{"formula": "bare Co(0001)", "case": "surface Co atom (bonded to 9 Co, and to Mo of the adsorbate; 0.1 Å below the adsorbate-free surface's top heavy atom) beside intact adsorbed MoO2Cl2, coverage 1.19 per nm²", "xc": "RPBE ΔSCF on r2SCAN+rVV10 geometries", "remark": "its lab check passed, but had no case like this; partly dissociated, with a bond stretched by over 18%; at best metastable, as a reacted form is lower; about the mean of a spin-split line", "core-level Co 2p3/2 binding-energy shift (relative to the substrate's own line) [eV]": -0.01}
{"formula": "bare CoSi2(111), ending in a Si-Co-Si trilayer", "case": "surface Co atom (bonded to 7 Si, and to Al of the adsorbate; 0.6 Å below the adsorbate-free surface's top heavy atom) beside reacted AlMe2Cl (split into CH3AlCl (on Co and Si) and CH3 (on Si)), coverage 0.91 per nm²", "xc": "r2SCAN ΔSCF on r2SCAN+rVV10 geometries", "remark": "its lab check passed, but had no case like this; other products may be lower", "core-level Co 2p3/2 binding-energy shift (relative to the substrate's own line) [eV]": -0.02, "initial-state part of the Co 2p3/2 shift (relative to the substrate's own line) [eV]": 0.05, "final-state (screening) part of the Co 2p3/2 shift (relative to the substrate's own line) [eV]": -0.07}